DFT results

1. alpha-quartz SiO2, F-As pair (F_i–As_Si), charge +1, spin 1/2, about C1 symmetry, nucleus: As with 4 O at 1.68 to 1.69 Å, part of the defect, 2.35 Å from the atom with the most spin: PBEsol on HSE06 geometries (remark: the isotropic part lacks core polarization; in a test radical the isotropic part was over 25% off the all-electron value) ⁷⁵As isotropic hyperfine coupling constant a_iso -9.86 MHz, axial hyperfine interaction parameter b for ⁷⁵As (where A∥ = a + 2b) -0.54 MHz
2. zinc blende GaAs (#216), vacancy-O pair (V_Ga–O_As), charge 0, spin 1, about Cs symmetry, nucleus: As with 4 Ga at 2.45 to 2.47 Å, 4.09 Å from the atom with the most spin, mean of 2 alike: r2SCAN on HSE06 geometries (remark: the isotropic part lacks core polarization; in a test radical the isotropic part was over 25% off the all-electron value) ⁷⁵As isotropic hyperfine coupling constant a_iso 9.07 MHz, axial hyperfine interaction parameter b for ⁷⁵As (where A∥ = a + 2b) 7.65 MHz
3. diamond cubic Si (#227), F-As pair (F_i–As_Si), charge +1, spin 1/2, about Cs symmetry, nucleus: As with 4 Si at 2.39 to 2.42 Å, part of the defect, 2.4 Å from the atom with the most spin: DD-PBE0 on HSE06 geometries (remark: this charge is never the stable one; probably depends on the cell's size; the isotropic part lacks core polarization) ⁷⁵As isotropic hyperfine coupling constant a_iso 456 MHz, axial hyperfine interaction parameter b for ⁷⁵As (where A∥ = a + 2b) 6.74 MHz
4. β-Ga2O3 (#12), As substituting for O (As_O), charge +2, spin 1/2, on the O site with 3 Ga at a mean 1.91 Å, about C1 symmetry, nucleus: As with 1 O at 1.83 Å and 2 Ga at 2.31 to 2.48 Å, part of the defect and with the most spin: r2SCAN on HSE06 geometries (remark: this charge is never the stable one; the isotropic part lacks core polarization; in a test radical the isotropic part was over 25% off the all-electron value) ⁷⁵As isotropic hyperfine coupling constant a_iso 85.1 MHz, axial hyperfine interaction parameter b for ⁷⁵As (where A∥ = a + 2b) 235 MHz
5. monoclinic ZrO2, As substituting for O (As_O), charge 0, spin 1/2, on the O site with 3 Zr at a mean 2.09 Å, about C1 symmetry, nucleus: As with 4 Zr at 2.49 to 2.83 Å and 3 O at 2.60 to 2.81 Å, part of the defect and with the most spin: DD-PBE0 on HSE06 geometries (remark: this charge is never the stable one; the isotropic part lacks core polarization) ⁷⁵As isotropic hyperfine coupling constant a_iso 5.88 MHz, axial hyperfine interaction parameter b for ⁷⁵As (where A∥ = a + 2b) 220 MHz
6. monoclinic HfO2 (#14), As substituting for O (As_O), charge +2, spin 1/2, on the O site with 3 Hf at a mean 2.08 Å, about C1 symmetry, nucleus: As with 1 O at 1.91 Å and 3 Hf at 2.56 to 2.83 Å, part of the defect and with the most spin: r2SCAN on HSE06 geometries (remark: this charge is never the stable one; the isotropic part lacks core polarization; in a test radical the isotropic part was over 25% off the all-electron value) ⁷⁵As isotropic hyperfine coupling constant a_iso 190 MHz, axial hyperfine interaction parameter b for ⁷⁵As (where A∥ = a + 2b) 210 MHz
7. wurtzite AlN (P63mc), As on Al's site, charge -3, spin 1/2, about C1 symmetry, nucleus: As with 1 N at 2.01 Å and 2 Al at 2.52 to 2.58 Å, part of the defect and with the most spin: DD-PBE0 on HSE06 geometries (remark: this charge is never the stable one; the isotropic part lacks core polarization) ⁷⁵As isotropic hyperfine coupling constant a_iso 87.9 MHz, axial hyperfine interaction parameter b for ⁷⁵As (where A∥ = a + 2b) 189 MHz
8. wurtzite ZnO, As substituting for O (As_O), charge 0, spin 1/2, about Cs symmetry, nucleus: As with 4 Zn at 2.33 to 2.35 Å, part of the defect and with the most spin: PBEsol on HSE06 geometries (remark: the isotropic part lacks core polarization; in a test radical the isotropic part was over 25% off the all-electron value) ⁷⁵As isotropic hyperfine coupling constant a_iso -17.5 MHz, axial hyperfine interaction parameter b for ⁷⁵As (where A∥ = a + 2b) 171 MHz
9. β-Si3N4 (P63/m), As on N's site, charge -1, spin 1/2, on the N site with 3 Si at a mean 1.74 Å, about C1 symmetry, nucleus: As with 3 Si at 2.15 to 2.25 Å, part of the defect, 2.25 Å from the atom with the most spin: PBEsol on HSE06 geometries (remark: this charge is never the stable one; the isotropic part lacks core polarization; in a test radical the isotropic part was over 25% off the all-electron value) ⁷⁵As isotropic hyperfine coupling constant a_iso 11.3 MHz, axial hyperfine interaction parameter b for ⁷⁵As (where A∥ = a + 2b) 2.37 MHz